Calculated properties

Within SevenNet-0+D3(BJ) (machine-learned potential), orthorhombic InMgLiO₃ [Imm2, No. 44] is found to have a volume of 10.3 Å³ per atom.
Within DFT (PBEsol), tetragonal MoTa₂Si₂ [P4/mbm, No. 127] is found to have a volume of 15.0 Å³ per atom.
Within EAM (force field), PtNi3Cu2Al4 [P3m1] is found to have a volume of 14.8 Å³ per atom.
Within DFT (PBEsol), tetragonal Ga₂MgSiN₄ [I4̄2m, No. 121] is found to have a volume of 11.0 Å³ per atom.
monoclinic TaHf₂TiSe₈ [P2/m, No. 10] was studied in r2SCAN+D3(BJ)+SOC, where its volume equals 23.6 Å³ per atom.
Pd3Ni3Ge2Si [P-62m] was studied in r2SCAN meta-GGA, where its volume equals 13.0 Å³ per atom.
orthorhombic Cu₂₁Si₂Ge [Immm, No. 71] was studied in r2SCAN+rVV10, where its volume equals 11.5 Å³ per atom.
Within DFT (PBEsol), orthorhombic Cu₄Ni₃CoMo₂Nb₆ [Fmm2, No. 42] is found to have a volume of 14.1 Å³ per atom.